Computed values

| Crystal | Symmetry | Functional | Density of states within about 0.2 eV of the Fermi energy [states/eV per atom] |
|---|---|---|---|
| Mo1 V4 | R-3m | BLYP | 1.399 |
| HgCu8 | I4/mmm | HSE06 hybrid DFT | 0.237 |